DFT results

[anisotropic Eliashberg theory in r2SCAN] SmCd3 [Pm-3m]: anisotropic Migdal–Eliashberg critical temperature Tc calculated with r²SCAN = 4.0 K
[anisotropic Eliashberg theory in r2SCAN] Ho5In3 [I4/mcm]: anisotropic Migdal–Eliashberg critical temperature Tc calculated with r²SCAN = 0.8 K